Computed values

Q: What does r²SCAN give for H interstitial in amorphous In-Sn-Zn-O (In:Sn:Zn = 3:1:2) (averaged over all O with 2 In and 2 Zn nearest neighbours) (remark: a learned potential made the glass; not checked against measurements)?
A: The ΔE relative to the O-site average, q = +1 is -0.07 eV.

Task: estimate the r²SCAN result for H interstitial in amorphous In-Hf-Zn-O (In:Hf:Zn = 3:1:2) (average for O sites with 3 In nearest neighbors) (remark: a learned potential made the glass; not checked against measurements).
Answer: ΔE relative to the O-site average, q = +1 -0.30 eV

Q: What does r²SCAN give for interstitial H in amorphous In-Ga-Sn oxide (In:Ga:Sn = 4:1:1) (mean over O sites bonded to 3 In + 1 Sn) (remark: a learned potential made the glass; not checked against measurements)?
A: The ΔE relative to the O-site average, q = +1 is 0.25 eV.

Task: estimate the r²SCAN result for interstitial H in amorphous In-Ga-Sn-Zn oxide (In:Ga:Sn:Zn = 2:1:1:2) (averaged over all O with 2 In and 1 Ga nearest neighbours) (remark: a learned potential made the glass; not checked against measurements).
Answer: ΔE relative to the O-site average, q = +1 -0.09 eV